DFT results

Formula	System	Theory	Remark	Zero-point energy correction to the co-adsorption energy of the two reactant molecules [eV]	Zero-point contribution to ΔE_rxn from separated reactants to separated products [eV]
fluorinated wurtzite ZnO(0001) (5.6 bridging F nm⁻²)	etch step *ZnF + *O + HF(g) + H2O(g) → *ZnF-F + *O-H + H2O(g), where F is shared with Zn and Zn (HF splitting its H-F bond over ZnF and O, with H2O as the proton's relay), at a site with one O that starts bonded to Zn at 1.94, Zn at 2.01, Zn at 2.04 and Zn at 2.05 Å, 1.08 nm² cell	r2SCAN+rVV10	the polar slab has an unscreened field	0.19	0.11